## atomic F adsorbed on Mo(110), with half a layer of O in threefold hollows (2×1), coverage 0.89 per nm²
r2SCAN+rVV10 results
shortest adsorbate–surface F–Mo distance: 2.10 Å